hexagonal Rh6AlSi4 (space group P-6m2, No. 187) by BLYP → volume 14.9 Å³ per atom
tetragonal NiLa2C2 (space group I4/mmm, No. 139) by r2SCAN → volume 18.8 Å³ per atom
trigonal SnAlTe3 (space group P-31m, No. 162), +2% biaxial strain in the (0001) plane by rVV10 → lowest optical phonon at the zone centre (negative if imaginary) 21.38 cm⁻¹
hexagonal Ti2Si (space group P-62m, No. 189) by PBEsol → resistivity at 300 K 27.8 μΩ cm